Simulation summary

| formula | space group | system | method | remark | result |
|---|---|---|---|---|---|
| quartz (silicon(IV) oxide) | P3₂21 | Ag_Si, in its lowest form at each charge | hybrid DFT (HSE06) | not checked against measurements | relaxation volume (charge 0) 14.3 Å³ |
| orthorhombic hafnium dioxide | Pca2₁ | Pd_Hf | r²SCAN with HSE06 band edges | such peaks were too low in GaN | emission peak if radiative (electron capture at charge -1) 2.02 eV |
| hexagonal carborundum | P6₃mc | B_C at the (4,1) SF on (0001), 4H polytype, Zhdanov numbers counted towards the Si face, charge -1, relative to its cubic site in the bulk on the polar fault's lower-energy side | r²SCAN (VASP) | not checked against measurements; uncertain by about 0.005 eV from the potential step across the fault | site energy (0.3 Å from the fault's middle towards the anion face, in cubic stacking) 0.035 eV; site energy (2.2 Å from the fault's middle towards the cation face, in cubic stacking) -0.059 eV; site energy (2.8 Å from the fault's middle towards the anion face, in cubic stacking) 0.096 eV; site energy (4.7 Å from the fault's middle towards the cation face, in hexagonal stacking) -0.020 eV; site energy (10.4 Å from the fault's middle towards the anion face, in hexagonal stacking) 0.140 eV |
| Ce-substituted Pca2₁ HfO₂, 25% of cation sites | - | stress-free, one quasi-random Hf24Ce8O64 cell, single domain, axis 1 the long one and 3 along the polarization as counted from fluorite | DFT (LDA) | not checked against measurements | elastic constant C11 362 GPa; elastic constant C22 403 GPa; elastic constant C33 400 GPa; elastic constant C23 160 GPa; elastic constant C13 145 GPa; elastic constant C12 161 GPa |
| oxygen vacancy in amorphous In–Ga–Zn–O (In:Ga:Zn = 1:1:2) | - | 162-atom sample no. 3 | HSE06 (relaxed in HSE06) | a learned potential made the glass; not checked against measurements; the RPA puts such levels lower in energy | transition level below conduction band (+2/0, between each charge's most stable site) -0.19 eV |
| cubic Li₂PdGa | F4̄3m | (111) top surface, current along [10-1], single crystal with fully diffuse surfaces | r²SCAN + a Boltzmann size-effect model | not checked against measurements; its bulk resistivity comes from a calculation that missed its lab check | thin-film resistivity at 295 K (5 nm thick) 16.5 μΩ cm; thin-film resistivity at 295 K (10 nm thick) 12.5 μΩ cm; thin-film resistivity at 295 K (20 nm thick) 10.5 μΩ cm |
| non-crystalline InGaZnO₄ | - | O atom (bonded to 1 Ga and 2 Zn; 2.69 Å from the defect) at an O vacancy holding one H (charge +1; as H on metal; the missing O was bonded to 1 In, 1 Ga and 1 Zn; nearest metals Ga at 1.7 Å, Zn at 2.1 Å, In at 2.3 Å, Zn at 2.8 Å and Zn at 3.0 Å) | HSE06 on r²SCAN geometries | such values missed their lab check; a learned potential made the glass | quadrupole coupling C_Q of ¹⁷O 2.53 MHz |
| gas-phase dissociation Ta(NtBu)(NH2)3 → Ta(NtBu)(NH2)2 + NH2 | - | - | PBE0-D3(BJ)//ωB97X-D3(BJ) | not checked against measurements | bond dissociation energy at 0 K 4.34 eV |